Computed values

Q: What does LDA+U give for manganese zirconium titanium oxide (Mn2ZrTiO6) [R3] (+2.4% equibiaxial strain in (0001)) (remark: not the ground state)?
A: The magnetic moment is 1.00 μB per atom.

Q: What does DFT (PBE) give for PdCrO2 [C2/m] (+1.5% uniaxial strain along [010])?
A: The magnetic moment is 0.00 μB per atom.

Task: estimate the r2SCAN meta-GGA result for B2CrFO4 [P32].
Answer: magnetic moment 0.12 μB per atom

Q: What does DFT (PBE) give for CoPt2Ni [Cmmm] (+1.5% biaxial strain in the (100) plane) (remark: not the ground state)?
A: The magnetic moment is 0.00 μB per atom.

Q: What does DFT (PBE) give for MnCuAlSn intermetallic [P4mm] (+3.6% equibiaxial strain in (001))?
A: The magnetic moment is 0.00 μB per atom.

Q: What does r2SCAN meta-GGA give for lithium chromium nickel oxide (Li4CrNi3O8) [R-3m]?
A: The magnetic moment is 0.38 μB per atom.

Q: What does r2SCAN meta-GGA give for Fe6Co6PtNi intermetallic [P4mm] (+0.5% equibiaxial strain in (100))?
A: The magnetic moment is 2.15 μB per atom.

Q: What does HSE06 hybrid DFT give for manganese platinum telluride (MnPtTe2) [Pmma] (-1% [100] uniaxial strain)?
A: The magnetic moment is 0.94 μB per atom.

Task: estimate the DFT (PBE) result for lutetium manganese rhodium carbide (Lu2Mn6Rh3C6) [P6/mmm].
Answer: magnetic moment 0.00 μB per atom

Q: What does PBE+D2 give for CaCl2-type VO2 [Pnnm]?
A: The magnetic moment is 0.33 μB per atom.

Q: What does DFT (PBE) give for chromium platinum telluride (CrPtTe4) [P-3m1]?
A: The magnetic moment is 0.46 μB per atom.

Q: What does DFT-LDA give for FeNbO4 (iron orthoniobate) [Cmmm] (AFM, alternating (001) planes)?
A: The magnetic moment is 0.00 μB per atom.

Q: What does r2SCAN meta-GGA give for antiperovskite CErRh3?
A: The magnetic moment is 0.60 μB per atom.

Task: estimate the r2SCAN meta-GGA result for strontium rhodium chromium oxide (Sr3RhCrO6) [R-3c].
Answer: magnetic moment 0.00 μB per atom

Q: What does DFT (PBEsol) give for NiTe (nickel(II) telluride) [P63/mmc] (in the PdTe lattice)?
A: The magnetic moment is 0.00 μB per atom.

Task: estimate the WC result for Mn2PtPd5 intermetallic [P4/mmm] (+1.6% equibiaxial strain in (110)).
Answer: magnetic moment 1.08 μB per atom